Ni<sub>2</sub>FeSbO<sub>6</sub> (R-3)
functional: r²SCAN+U
D<sub>calc</sub>: 5.98 g/cc
ΔE vs. competing phases: 73 meV/atom

LaNi<sub>2</sub> (I4<sub>1</sub>/amd)
functional: DFT-r2SCAN
D<sub>calc</sub>: 7.46 g/cc
cohesive energy E<sub>c</sub>: 4.67 eV per atom
total density of states (TDOS) at E<sub>F</sub>: 0.823 per eV per atom

Ag3TaTe4 (P-43m)
functional: r²SCAN+rVV10
D<sub>calc</sub>: 6.57 g/cc
ΔE vs. competing phases: 0 meV/atom
cohesive energy E<sub>c</sub>: 3.70 eV per atom

hexagonal NbSi<sub>2</sub>
functional: DFT-r2SCAN
D<sub>calc</sub>: 5.67 g/cc
cohesive energy E<sub>c</sub>: 5.79 eV per atom
total density of states (TDOS) at E<sub>F</sub>: 0.34 per eV per atom
observed: density 5.72 g/cm³

PbO2 (Fm-3m)
functional: DFT-r2SCAN
D<sub>calc</sub>: 10.56 g/cc
ΔE vs. competing phases: 120 meV/atom
cohesive energy E<sub>c</sub>: 3.68 eV per atom
total density of states (TDOS) at E<sub>F</sub>: 0.13 per eV per atom
observed: PbO2 (P42/mnm): cohesive energy 3.34 eV per atom (heats of formation); PbO2 (β, P42/mnm): density 9.375 g/cm³ (single crystal)

Cu<sub>2</sub>GaRhO<sub>4</sub> (R-3m)
functional: DFT-r2SCAN
D<sub>calc</sub>: 6.68 g/cc
ΔE vs. competing phases: 7 meV/atom
cohesive energy E<sub>c</sub>: 4.58 eV per atom

RbOH·H2O (Cmc21)
functional: rev-vdW-DF2
D<sub>calc</sub>: 2.88 g/cc
ΔE vs. competing phases: -47 meV/atom

Mg<sub>2</sub>PdIn (F-43m)
functional: DFT (LDA)
D<sub>calc</sub>: 6.47 g/cc
total density of states (TDOS) at E<sub>F</sub>: 0.24 per eV per atom